free-standing (001) slab of polar orthorhombic (Pca21) HfO₂ with 6 cation layers, polar axis c, with 2 × (O added as a peroxide) on each face per 26 Å² cell, faces named by its polarization as cut by r2SCAN+rVV10 (remark: not checked against measurements; the film left that phase as it relaxed, and what it became depends on the search) -> excess stress per surface in the direction of the 5.01 Å cell edge (positive values tensile) -2.22 N/m